First-principles data

Q: What does LDA give for wurtzite AlN with In on 8.33% of the cation sites, with the dopants filling whole columns along c (stress-free, Al44In4N48 cell, lowest unconstrained path found for polarization reversal in 48 formula units) (remark: not checked against measurements)?
A: The switching barrier is 94.4 meV per formula unit.

Task: estimate the HSE06 result for the N vacancy complexed with N-site C in beta-Si$_3$N$_4$ (charge +1, spin 1/2, on the N site with 3 Si at a mean 1.74 Å and the N site with 3 Si at a mean 1.74 Å, about C1 symmetry, nucleus: C with 3 Si at 1.82 to 1.85 Å, part of the defect and with the most spin) (remark: this charge is never the stable one).
Answer: isotropic ¹³C hyperfine coupling a 65.0 MHz, axial ¹³C hyperfine coupling b (A∥ = a + 2b) 66.7 MHz, net spin on the atom (in its Voronoi cell) 0.783 electrons, net s spin on the atom (in its PAW sphere) 0.022 electrons and net p spin on the atom (in its PAW sphere) 0.374 electrons

Task: estimate the r2SCAN result for a Si dangling bond (backed by three C) near the interface of Al2O3 on 4H-SiC(0001) (0.8 Å into the 4H-SiC from interface 1, the Si face, (0001), of 4H-SiC against Al2O3, total charge 0, reaction: Si-H → bare Si + H in a nearby bond) (remark: one path at one site in one model; the bonds that change differ from those named; the same calculation in HSE06 missed its lab check).
Answer: forward barrier 4.22 eV, reverse barrier 0.38 eV and reaction energy (final less initial state) 3.84 eV

Task: estimate the B2GP-PLYP-D3(BJ)//ωB97X-D3(BJ) result for gaseous IrCl2Br⁻ (doublet, anion of: bromodichloroiridium) (remark: a ground state's spin is unsure).
Answer: electronic energy of the quartet relative to the doublet 0.21 eV

Task: estimate the ωB97X-D3(BJ) result for gaseous Ti(CF3)Cl3 (name: trichloro(trifluoromethyl)titanium).
Answer: Ti-C distance 2.119 Å, Ti-Cl distance (center to ligand) 2.154 Å, C-Ti-Cl angle 104 degrees and Cl-Ti-Cl angle 115 degrees

Q: What does r2SCAN+rVV10 give for the etch step Cl2(g) → 2 Cl (each on 1 Ta) (Cl2 breaking its Cl-Cl bond) on clean TaC(100) (A = 1.29 nm² per surface cell) (remark: not checked against measurements; no saddle was found)?
A: The activation barrier (from the start of the path) is 0.00 eV.

Q: What does HSE06 give for MnP-type NiSi (remark: not checked against measurements)?
A: The ballistic conductance per area (across the (001) plane) is 0.510 ×10¹⁵ S/m², the ballistic conductance per area (across the (100) plane) is 0.630 ×10¹⁵ S/m², the ballistic conductance per area (across the (010) plane) is 0.574 ×10¹⁵ S/m², the ballistic conductance per area (across the (110) plane) is 0.610 ×10¹⁵ S/m², the ballistic conductance per area (across the (101) plane) is 0.622 ×10¹⁵ S/m² and the ballistic conductance per area (across the (011) plane) is 0.571 ×10¹⁵ S/m².

Task: estimate the optB88-vdW//rev-vdW-DF2 result for SiO* → O* + Si* on Si-terminated IrSi(011) (b < a < c setting) (remark: not checked against measurements).
Answer: reaction energy (each species adsorbed separately) 1.41 eV

Q: What does ωB97M-V//r2SCAN+rVV10 give for Mo(CO)6 adsorbed on a full inhibitor layer of pivalic acid (bound by tBuCOOH + OH* → C5H9O2* + H2O; 3.6 per nm²), less one molecule per cell, on amorphous Al$_2$O$_3$ with 7.2 OH per 100 Å² of surface (slab cell with a surface area of 1.11 nm²) (remark: not checked against measurements; one patch of a glass that a learned potential made; the slab has a lower form)?
A: The molecular adsorption energy (negative if bound) is -0.56 eV.

Task: estimate the r2SCAN with half a core hole result for an O atom (neighbours Ga at 1.84 Å (which has 4 O), Ga at 1.87 Å (5 O), Zn at 1.92 Å (4 O)) in a-InGaZnO (In:Ga:Zn = 1:3:6) (defect-free, melt-quenched sample 4, broadened by 1 eV, energy scale aligned to the experimental peak of ZnO) (remark: such values missed their lab check; a learned potential made the glass).
Answer: onset of the O K-edge absorption (where the cross-section reaches 0.25 Mb) 532.68 eV, centroid of the O K-edge absorption (over 528 to 548 eV) 539.15 eV and peak energy of the O K-edge absorption (the only peak) 537.8 eV

Task: estimate the transition-state theory on r2SCAN+rVV10 result for the reaction O-H* + Ru(tmm)(CO)3 → O-Ru(CO)3(tmm·H)* (Ru(tmm)(CO)3 = tricarbonyl(trimethylenemethane)ruthenium) at a full inhibitor layer of trimethoxy(phenyl)silane (bound by SiPh(OMe)3 + H* → SiC8H11O2* + CH4O; 2.1 per nm²) on amorphous SiO$_2$ with 4.1 OH per 100 Å² of surface (1.45 nm² surface unit cell, gas-phase pressure of 10 Pa) (remark: not checked against measurements; one patch of a glass that a learned potential made; the slab has a lower form; with estimated vibrations).
Answer: Arrhenius activation energy of the reaction from the adsorbed state (250 °C) 1.59 eV, log10 of the prefactor of the reaction from the adsorbed state in s⁻¹ (250 °C) 11.9, log10 of the rate constant of the reaction from the adsorbed state in s⁻¹ (250 °C) -3.4, log10 of the reverse rate constant in s⁻¹ (250 °C) 3.7 and log10 of the forward rate per site in s⁻¹, ignoring the reverse reaction (250 °C) -11.3

Task: estimate the r2SCAN+rVV10 result for benzaldehyde adsorbed on bare Cu(111) (associative (non-dissociative) adsorption at 1.14 nm⁻²).
Answer: deformation energy of the surface 0.15 eV, deformation energy of the adsorbate 0.38 eV, interaction energy of the deformed adsorbate and surface -1.57 eV and nonlocal dispersion term of the adsorption energy -0.76 eV

Task: estimate the rev-vdW-DF2 result for CH$_3$NH on the mixed aluminum/scandium-terminated Al$_3$Sc (111) surface.
Answer: shortest bond from adsorbate N to surface Al 1.97 Å, shortest bond from adsorbate N to surface Sc 2.25 Å, C-H bond length within the adsorbate 1.10 Å, C-N bond length within the adsorbate 1.48 Å and N-H bond length within the adsorbate 1.03 Å

Q: What does scalar-relativistic ωB97M-V give for a pair of neutral Sc and Mo atoms in vacuum (lowest state identified, spin-unrestricted SCF) (remark: unlike r2SCAN's)?
A: The net number of unpaired spins (0.4 Å apart) is 3.

Q: What does r2SCAN ΔSCF on r2SCAN+rVV10 geometries give for a surface O atom (bonded to 3 Zr, and to Hf of the adsorbate; 0.9 Å below the adsorbate-free surface's top heavy atom) beside the adsorbed product of the step O-H* + Hf(NMe2)4 → O-Hf(NMe2)3* + HNMe2 on hydroxylated monoclinic ZrO2(-111), with 4.5 bridging OH per nm² (coverage 0.75 per nm²) (remark: its lab check passed, but had no case like this; the product may have lower forms)?
A: The core-level O 1s binding energy (from the vacuum level of the adsorbate-free surface, calibrated to one measured line) is 534.61 eV, the core-level O 1s binding-energy shift (relative to the substrate's own line) is -0.05 eV, the initial-state part of the O 1s shift (relative to the substrate's own line) is -0.02 eV and the final-state (screening) part of the O 1s shift (relative to the substrate's own line) is -0.03 eV.

Task: estimate the r2SCAN + spin-orbit coupling + Boltzmann transport with a constant mean free path result for TaSn2 (space group Fddd) (r2SCAN structure, axes a < b < c) (remark: not checked against measurements).
Answer: transverse orbital magnetoresistance Δρ/ρ (averaged over three axes, with field times mean free path at 100 T nm) 3.4 %, transverse orbital magnetoresistance Δρ/ρ (averaged over three axes, with field times mean free path at 1000 T nm) 85 %, longitudinal orbital magnetoresistance Δρ/ρ (averaged over three axes, with field times mean free path at 100 T nm) 1.6 % and longitudinal orbital magnetoresistance Δρ/ρ (averaged over three axes, with field times mean free path at 1000 T nm) 26 %

Q: What does r2SCAN ΔSCF on r2SCAN+rVV10 geometries give for a surface Mo atom (bonded to 2 O and 10 Mo, and to N of the adsorbate; 1.0 Å below the adsorbate-free surface's top heavy atom) beside intact adsorbed imidazole on Mo(110), with half a layer of O in threefold hollows (2×1) (coverage 0.89 per nm²) (remark: its lab check passed, but had no case like this; at best metastable, as a reacted form is lower)?
A: The core-level Mo 3d5/2 binding energy (from the Fermi level, calibrated to one measured line) is 228.41 eV, the core-level Mo 3d5/2 binding-energy shift (relative to the substrate's own line) is 0.52 eV, the initial-state part of the Mo 3d5/2 shift (relative to the substrate's own line) is 0.59 eV and the final-state (screening) part of the Mo 3d5/2 shift (relative to the substrate's own line) is -0.07 eV.

Task: estimate the HSE06 result for H_i point defect near the interface of a-Al$_2$O$_3$ on a-InGa$_3$Zn$_2$O$_8$ (d = 0.6 Å from interface 1 into a-Al$_2$O$_3$, bonding: 1 O (q = +1), 2 O (q = -1)) (remark: one site in one model; one charge is only metastable; the H stays a proton, with its electrons on the stack's own atoms; this method missed its lab check; includes rebonding).
Answer: vertical level above valence band of amorphous InGa3Zn2O8 (charge 0 to +1) 0.67 eV, relaxation energy after the vertical transition (charge 0 to +1) 4.53 eV and mass-weighted displacement ΔQ between the charge states (+1/0) 17.9 amu^½ Å

Q: What does r2SCAN + a Boltzmann size-effect model give for C49-TiSi$_2$ ((111) surface orientation, in-plane transport direction orthogonal to [10$\bar{1}$], no grain boundaries, purely diffuse surface scattering) (remark: not checked against measurements; its bulk resistivity comes from a calculation that missed its lab check)?
A: The square-wire resistivity at 295 K (5 nm wide) is 133 μΩ cm, the square-wire resistivity at 295 K (10 nm wide) is 84.8 μΩ cm and the square-wire resistivity at 295 K (20 nm wide) is 60.1 μΩ cm.

Q: What does HSE06 on r2SCAN geometries give for an O atom (bonded to 1 In, 1 Ga and 1 Zn at 1.87 to 2.04 Å) in amorphous InGaZnO4 (cooled at 3 K/ps) (defect-free, quenched sample 2) (remark: such values missed their lab check; a learned potential made the glass)?
A: The quadrupole coupling C_Q of ¹⁷O is 5.96 MHz.

Task: estimate the RPBE//r2SCAN+rVV10 result for the reaction HF(g) → F(surface) + 1/2 H2(g) on W(110) slab, initially bare, with F surface coverage of 3.5 atoms per square nanometre (A = 0.85 nm² per surface cell) (remark: r2SCAN+rVV10 missed its lab check).
Answer: mean reaction energy (from zero up to this coverage) -0.84 eV

Q: What does HSE06 give for an interstitial H2O (molecular or as 2 OH) in a-In-Ga-Zn-O with In:Ga:Zn = 2:1:3 (at a site beside a void where it rests at charge 0 as two hydroxyls, with O bonded to Zn at 1.97 Å, Zn at 2.08 Å, In at 2.26 Å, and O bonded to Ga at 1.84 Å, Zn at 2.04 Å) (remark: a learned potential made the glass; not checked against measurements, and a related check on crystals missed; one site in one model)?
A: The energy as two hydroxyls less that as the whole molecule is -0.25 eV.

Task: estimate the r2SCAN on r2SCAN+rVV10 geometries result for an O atom (bonded to C, and to 2 Ru of the surface) of intact adsorbed butanal on (2×2)-O_hcp/Ru(0001) at θ_O = 0.25 (coverage 0.99 × 10¹⁴ cm⁻²).
Answer: Bader charge of O (ground state) -1.00 e, Bader charge of O (with the core hole, counting its charge) -0.69 e and adsorbate's gain of Bader electrons with the core hole (which overstates the charge transfer) 0.74

Q: What does r2SCAN+rVV10 give for WCl$_6$ on the hydroxylated ($\bar{1}$11) facet of monoclinic-phase HfO$_2$ bearing both terminal (2.3 nm⁻²) and bridging (2.3 nm⁻²) OH (associative (non-dissociative) adsorption at 0.76 nm⁻²) (remark: not checked against measurements; at best metastable, as a reacted form is lower in r2SCAN+rVV10; a bond of the surface opens)?
A: The adsorption energy (negative if bound) is -1.49 eV.

Q: What does r2SCAN give for an O atom (of a hydroxyl; neighbours Zn at 2.00 Å (which has 3 O), Zn at 2.03 Å (4 O), Zn at 2.08 Å (5 O); H at 1.008 Å; 1.01 Å from the defect) at interstitial H (charge -1; as a hydroxyl; nearest metals Zn at 2.3 Å, Zn at 2.3 Å, Zn at 2.6 Å, Zn at 2.7 Å and Zn at 2.9 Å) in amorphous indium-zinc oxide (1:5 In:Zn) (remark: not checked against measurements; a learned potential made the glass; it may ionize in a larger cell; metals trap two of the electrons, and in HSE06 such forms are almost never as stable as charge +1; without the cell's charged background, about 0.2 eV higher per unit of positive charge; with the core hole its sign may differ)?
A: The initial-state O 1s binding-energy shift (relative to its element's mean in the defect-free film) is 0.14 eV and the initial-state O 1s binding-energy shift (relative to the same atom without the defect) is 0.12 eV.

Q: What does scalar-relativistic ωB97M-V give for a pair of neutral Cl and Sn atoms in vacuum (b = 0 trajectory on the lowest electronic state found, as a function of relative translational energy) (remark: not checked against measurements)?
A: The distance of closest approach (at 1 eV) is 1.796 Å, the distance of closest approach (at 3 eV) is 1.728 Å, the distance of closest approach (at 10 eV) is 1.581 Å, the distance of closest approach (at 30 eV) is 1.370 Å, the distance of closest approach (at 100 eV) is 1.077 Å and the distance of closest approach (at 300 eV) is 0.819 Å.

Task: estimate the a collision-limit estimate on ωB97M-V//PBE0-D3(BJ) result for the gas-phase reaction [AlHMe2]2 → 2 AlHMe2 (remark: not checked against measurements).
Answer: log10 of an upper bound on the high-pressure rate constant in s⁻¹ (200 °C) 4.0, log10 of an upper bound on the high-pressure rate constant in s⁻¹ (300 °C) 6.7 and log10 of an upper bound on the high-pressure rate constant in s⁻¹ (400 °C) 8.5

Q: What does r2SCAN give for C-site Se in 4H-SiC (space group P6$_3$mc, #186) (C(h) site, total magnetization 1 μ_B (q = +1) and 0 μ_B (q = 0)) (remark: such values missed their lab check)?
A: The emission width at 0 K (hole capture at charge 0) is 0.46 eV.

Task: estimate the HISS result for Cu on Hf's site in HfZrO4 (space group Pc) (net spin 3 μB at charge +2 and 4 μB at charge +1, in a metastable form at charge +2) (remark: the same atoms are lower as another defect; may be a broken-symmetry spin state; one charge is never the lowest (negative U); the spin is unsure; such values missed their lab check).
Answer: vertical emission energy if radiative (electron capture at charge +2) 4.20 eV

Q: What does r2SCAN+rVV10 give for graphene-supported Au_3 cluster (most stable horizontal arrangement)?
A: The shortest Au-Au distance within the cluster is 2.54 Å, the shortest distance to a surface C atom is 3.12 Å, the net Bader charge on the cluster is -0.32 e, the net Hirshfeld spin moment on the cluster is 0.6 μB and the adhesion energy against the free cluster frozen in this shape (positive if bound) is 0.91 eV.

Q: What does LDA give for planar-constrained hexagonal h-Al$_{0.67}$Sc$_{0.33}$N with 2.08% of the cations replaced by Y (fully relaxed Al$_{31}$Sc$_{16}$YN$_{48}$ supercell, one special quasi-random structure) (remark: not checked against measurements)?
A: The energy relative to the wurtzite phase is 34.7 meV per formula unit.

Q: What does BEEF-vdW on rescaled rev-vdW-DF2 geometries give for Si_Al in RuAl(100) (Al-terminated, top-plane site) (remark: the same calculation in rev-vdW-DF2 missed its lab check on pure metals)?
A: The substitution energy (Si taken from solid Si, Al returned to solid Al) is 0.11 eV and the segregation energy (from the like site 5.8 Å deep, negative if this site is favored) is 0.44 eV.